Computed values

Ni5PdAl2 (P4/mmm) / r²SCAN / ρ 8.13 g/cm3 / energy relative to competing phases 35 meV/atom / E_coh per atom 4.76 eV per atom / electronic DOS g(EF) 0.48 per eV per atom
Pt4Si(010) surface (Cmmm) / r²SCAN / work function 5.58 eV
AgO2 (Pa-3) / r²SCAN / magnetization M 0.00 μB/atom
Mg20Sb13 (P-3) / r2SCAN+rVV10 / ρ 4.04 g/cm3 / energy relative to competing phases 31 meV/atom / E_coh per atom 2.66 eV per atom / electronic DOS g(EF) 0.17 per eV per atom
SnGeO3 (R-3) / r²SCAN / magnetization M 0.00 μB/atom
W24AsN47 (P1) / r2SCANh / magnetization M 0.00 μB/atom
α-MoSi2 (I4/mmm) / r²SCAN / shear modulus μ 196 GPa / E-modulus 454 GPa [lab value: shear modulus = 162.9 GPa (tetragonal, 298 K, sample density 5.966 g/cm3, about 95% dense), Young's modulus = 421.69 GPa (293 K)]
NH4In4I5 (P-4) / r2SCAN+rVV10 / ρ 4.99 g/cm3 / E_coh per atom 2.76 eV per atom
V2O5 (C2/m) / r2SCAN+rVV10 / shear modulus μ 30 GPa / E-modulus 77 GPa
Sc2S3 (C2/m) / r²SCAN / weighted surface energy of the Wulff shape 0.46 J m-2 / relative area of the most exposed facet family in the Wulff construction 45 % / equilibrium crystal shape (ECS) flatness 2.15 / elongation of the equilibrium crystal shape 1.19 / particle sphericity from the Wulff construction 0.82 / 5 nm particle formation energy -2.041 eV per atom
CoRh4Cd2SiB2 (P4/mbm) / r²SCAN / shear modulus μ 94 GPa / E-modulus 247 GPa
π-SnS (P2_13) / HSE06 / theoretical direct gap Eg^dir 1.98 eV [lab value: SnS (cubic, P213): optical gap = 1.67 eV (film, direct, chemical bath deposited)]
Zr4SnS8 (R-3m) / r²SCAN / bulk modulus K 43 GPa
BaZn3O4 (P2_1/m) / r2SCAN+rVV10 / magnetization M 0.00 μB/atom
Sc2SbAs(110) surface (P4/nmm) / r²SCAN / surface energy σ 0.59 J m-2
PbYIn9Hf(BO3)12 (P3) / r²SCAN / magnetization M 0.00 μB/atom
Li4P2Se6 (C2/m) / r2SCAN+rVV10 / mean atomic volume 21.2 Å³/atom
Cs4NiPtAs4 (C2/m) / HSE06 / magnetization M 0.00 μB/atom
Bi5Mo2O11Cl5 (P-1) / r2SCAN+D4 / heat of formation -1.65 eV per atom
Zn2P2S6 (P-1) / HSE06 / theoretical direct gap Eg^dir 4.19 eV / ρ 2.66 g/cm3 / energy relative to competing phases 11 meV/atom [lab value: Zn2P2S6 (monoclinic, C2/m): density = 3.24 g/cm³ (calculated from lattice parameters, X-ray)]
MgNiRhIn (F-43m) / r²SCAN / ρ 8.31 g/cm3 / E_coh per atom 3.92 eV per atom / electronic DOS g(EF) 0.611 per eV per atom
Sc2Ti6C7 (C2/m) / revTPSS / magnetization M 0.00 μB/atom
Ag4Co3ReTe16(100) surface (P-1) / r2SCAN+rVV10 / surface energy σ 0.51 J m-2
CsRbSn2I6 (P2_1/m) / r2SCAN+rVV10 / mean atomic volume 44.4 Å³/atom
FeCoAl2(111) surface (P4/mmm), slab: large / RPBE / Ead of C using RPBE 1.76 eV / Ead of O using RPBE -0.76 eV / difference in energy of adsorption (C minus O) at the GGA-RPBE level 2.51 eV
NiPt2(0001) surface (P-3m1) / r²SCAN / work function 5.02 eV
SmTc2Ge2(103) surface (I4/mmm) / r²SCAN / work function 4.19 eV
Ag31CuS16 (Amm2), (001) surface, another cut / r²SCAN / surface energy σ 0.28 J m-2
Ga2(SeO4)3(01-12) surface (R-3) / HSE06, as a correction to r2SCAN+rVV10 / HSE06-calculated ionization energy (IE) 10.48 eV / electron affinity χ of the lowest-energy surface calculated with HSE06 5.49 eV
PbCu7Mn4AlGe3Se16 (P1) / r²SCAN / theoretical direct gap Eg^dir 0.61 eV
Be2V2O7 (C2/c) / r2SCAN+rVV10 / ρ 3.31 g/cm3 / E_coh per atom 6.02 eV per atom
Hg13Se2 (C2/m) / r²SCAN / ρ 11.32 g/cm3 / energy relative to competing phases 68 meV/atom / E_coh per atom 0.74 eV per atom / electronic DOS g(EF) 0.28 per eV per atom